{"compound": "A-type La2O3", "system": "N at the O position paired with Sr at the La position, charge +3, at a 4-fold site of O, C1 but nearly Cs symmetry, local vibrational mode: the highest of 3", "method": "PBEsol at r²SCAN's lattice", "remark": "its lab check passed, but had no case like this", "vibrational frequency in the harmonic approximation [1/cm]": 1069}
{"compound": "OH-functionalized Si(111) surface with one group bonded to each top-layer Si", "system": "band of the torsion of OH bonded to Si (2 modes per cell) at the reacting site before the step O-H* + SiMe3(NMe2) → O-SiMe3* + HNMe2, slab model with a cell area of 1.2 nm²", "method": "rev-vdW-DF2", "remark": "an idealized termination; less sure, as it couples to atoms that were held", "intensity-weighted average harmonic wavenumber [1/cm]": 331}